Crystal	Space group	System	Method	Remark	E_form [eV atom⁻¹]
Fe4 Ga1 V3	Pmmm	-	rVV10	-	-0.19
Li2 Sc1 Te4 Y1	P-1	-	SevenNet-l3i5 (machine-learned potential)	-	-1.21
Hf3GeN	Cmcm	-	DFT-r2SCAN	-	-1.26
Al7 Co2 Cu2 Ni3	Amm2	-	DFT-r2SCAN	-	-0.53
CoMnS3	P21/m	-	DFT (LDA)	doubtful: it includes the strain energy of another functional's geometry	-0.82
P1 Ta2	I4/mcm	-	RPA@r2SCAN	-	-0.65
Hf1 P4 Zr3	P-3m1	P-3m1 chemical order, 5% hetero-pairs	PET-OMAD-S (machine-learned potential)	-	-1.45
Ba2 In1 O1 Sr1	P4/mmm	-	DFT-r2SCAN	-	-1.41
C3H7NO2Se	P212121	-	rVV10	-	-0.44
Li2CdGeSe3Te	Cm	-	DFT-PBEsol	-	-0.65
Mg1 Pb2 S2 Se2 Sn1	Pm	-	DFT-r2SCAN	doubtful: it includes the strain energy of another functional's geometry	-0.77
NaLi3H4Se4	P2	-	DFT-PBEsol	-	-0.62